DFT results

We ran r2SCAN meta-GGA on AsCdPSn in C2 and found that its N(E) within ~0.4 eV of E_F is 0.075 states/eV per atom. When Al₂PtRu in Fmm2 is calculated with r²SCAN+rVV10, the N(E) within ~0.4 eV of E_F is 0.223 states/eV per atom. When InP₃Ti₄ in P6₃/mmc is calculated with SCAN, the N(E) within ~0.4 eV of E_F is 0.540 states/eV per atom. When Co₂MnPt₉ in P4/mmm is calculated with r2SCAN meta-GGA, the N(E) within ~0.4 eV of E_F is 0.746 states/eV per atom, the electron spin polarization in an energy window around E_F is -8.70 %, the shear modulus (VRH average) is 95.59 GPa, the polycrystalline Young's modulus (Hill) is 253.0 GPa, the elastic tensor component C11 is 331.9 GPa and the elastic tensor component C12 is 197.6 GPa. When CSn₁₃ in I4̄m2 (under 1 GPa pressure) is calculated with DFT (PBEsol), the N(E) within ~0.4 eV of E_F is 0.213 states/eV per atom. When Ag₃Al₄Ir₆Rh₃ in Cm (under 2 GPa pressure) is calculated with vdW-DF2, the N(E) within ~0.4 eV of E_F is 0.851 states/eV per atom. We ran HSE06+D3(BJ) on MoNbS₄ in Pmmn and found that its N(E) within ~0.4 eV of E_F is 0.333 states/eV per atom. When Co₂Nb in P6₃/mmc (-1.6% biaxial strain parallel to (0001)) is calculated with HSE06 hybrid DFT, the N(E) within ~0.4 eV of E_F is 0.469 states/eV per atom, the electron spin polarization in an energy window around E_F is -7.81 % and the max. atomic spin moment m_s is 2.030 μB. We ran DFT (PBEsol) on ordered CoAl₀.₅In₀.₅O₄ in P1̄ and found that its N(E) within ~0.4 eV of E_F is 0.524 states/eV per atom, its electron spin polarization in an energy window around E_F is -54.45 % and its max. atomic spin moment m_s is 0.950 μB. When GePtZr in Pnma (-1% biaxial strain parallel to (001)) is calculated with AM05, the N(E) within ~0.4 eV of E_F is 0.287 states/eV per atom. We ran r2SCAN meta-GGA on Cd₆SSe₆Sn in R3m and found that its N(E) within ~0.4 eV of E_F is 0.086 states/eV per atom, its shear modulus (VRH average) is 30.81 GPa, its polycrystalline Young's modulus (Hill) is 80.38 GPa, its elastic tensor component C11 is 108.5 GPa, its elastic tensor component C12 is 48.42 GPa and its elastic tensor component C13 is 48.81 GPa. We ran r2SCAN meta-GGA on ordered Sc₄.₅Al₁.₅N in P3̄m1 and found that its N(E) within ~0.4 eV of E_F is 0.768 states/eV per atom. When Ti3MoRh2 in P-3m1 is calculated with r2SCAN meta-GGA, the N(E) within ~0.4 eV of E_F is 0.492 states/eV per atom. We ran r2SCAN meta-GGA on 9R-BaO₃Ru (-2% biaxial strain parallel to (0001)) and found that its N(E) within ~0.4 eV of E_F is 0.573 states/eV per atom, its total energy per atom referenced to zero strain is 9.021 meV per atom and its average in-plane stress (tensile positive) is -5.081 GPa. When Ge₄Ru in P3₁21 is calculated with r²SCAN+rVV10, the N(E) within ~0.4 eV of E_F is 0.394 states/eV per atom. When CoNi₈Pt₂ in C2/m (+1% (010) biaxial strain, out-of-plane dimension fixed) is calculated with DFT (PBEsol), the N(E) within ~0.4 eV of E_F is 1.400 states/eV per atom, the electron spin polarization in an energy window around E_F is -59.20 %, the max. atomic spin moment m_s is 1.899 μB, the total energy per atom referenced to zero strain is 3.591 meV per atom and the average in-plane stress (tensile positive) is 4.848 GPa. When Ag₂Au₃Zn in Cmmm (uniaxially strained by -1.5% along [100]) is calculated with DFT (PBEsol), the N(E) within ~0.4 eV of E_F is 0.275 states/eV per atom, the total energy per atom referenced to zero strain is 0.446 meV per atom and the uniaxial stress (tension positive) is -0.657 GPa. When ordered ZrSe₀.₅S₀.₅ in Aem2 is calculated with DFT (PBEsol), the N(E) within ~0.4 eV of E_F is 0.606 states/eV per atom and the ΔE vs. Imma order is -9.330 meV per atom. When HfPt₂S₁₀Ta₂ in C2/m (+4.5% biaxial strain parallel to (001)) is calculated with BEEF-vdW, the N(E) within ~0.4 eV of E_F is 0.347 states/eV per atom. We ran r2SCAN meta-GGA on Lu₂Pd₆Sc₃Y in Immm (uniaxially strained by -1% along [001]) and found that its N(E) within ~0.4 eV of E_F is 0.598 states/eV per atom, its total energy per atom referenced to zero strain is 0.603 meV per atom and its uniaxial stress (tension positive) is -1.020 GPa. When Ge₂PbSn in Pmn2₁ is calculated with r2SCAN meta-GGA, the N(E) within ~0.4 eV of E_F is 0.100 states/eV per atom and the ΔE vs. Pmc21 order is 0.871 meV per atom. When ordered VPtSe₃.₅Te₀.₅ in P3m1 (FM) is calculated with rVV10, the N(E) within ~0.4 eV of E_F is 0.545 states/eV per atom, the electron spin polarization in an energy window around E_F is 66.48 % and the max. atomic spin moment m_s is 1.409 μB. We ran WC on BaNb4O6 in P4/mmm and found that its N(E) within ~0.4 eV of E_F is 0.271 states/eV per atom. We ran r2SCAN meta-GGA on Bi₂S₄Sb in Imma ([100] axis strained by +2%, remaining dimensions unchanged) and found that its N(E) within ~0.4 eV of E_F is 0.331 states/eV per atom. We ran r2SCAN meta-GGA on Hf₄MgNi₆Ti in Imm2 and found that its N(E) within ~0.4 eV of E_F is 0.703 states/eV per atom. When Ga₃Lu in I4/mmm is calculated with HSE06 hybrid DFT, the N(E) within ~0.4 eV of E_F is 0.388 states/eV per atom. When ordered CrTa₀.₅Nb₀.₅C₂ in Imma (Imma configuration, 46% heteroatomic pairs) is calculated with DFT (PBEsol), the N(E) within ~0.4 eV of E_F is 0.577 states/eV per atom, the electron spin polarization in an energy window around E_F is 27.92 %, the max. atomic spin moment m_s is 1.348 μB and the ΔE vs. P2/m order is 10.72 meV per atom. When B₄UW in Cmmm (+3% (001) biaxial strain, out-of-plane dimension fixed) is calculated with AM05+SOC, the N(E) within ~0.4 eV of E_F is 0.851 states/eV per atom and the maximum absolute m_orb over all atomic sites is 0.843 μB. When C₂₆H₁₂Cl₄GaSe₁₄ in P2₁/m is calculated with PBEsol+D3(BJ) (remark: doubtful: the average over energy may be far from the value at the Fermi level itself, and can even change the other way), the N(E) within ~0.4 eV of E_F is 0.055 states/eV per atom. When CuO₈Zn₇ in P4/mmm is calculated with DFT-LDA, the N(E) within ~0.4 eV of E_F is 0.141 states/eV per atom and the max. atomic spin moment m_s is 0.000 μB. When MnPt₉Sc₂ in I4/mmm (I4/mmm configuration, 67% heteroatomic pairs) is calculated with r2SCAN meta-GGA (remark: not the ground state), the N(E) within ~0.4 eV of E_F is 0.710 states/eV per atom, the electron spin polarization in an energy window around E_F is 11.55 %, the max. atomic spin moment m_s is 4.242 μB and the ΔE vs. P4/mmm order is 10.72 meV per atom. When C₈HfMo₂TaZr₄ in C2/m (-2% biaxial strain parallel to (001)) is calculated with BEEF-vdW, the N(E) within ~0.4 eV of E_F is 0.333 states/eV per atom.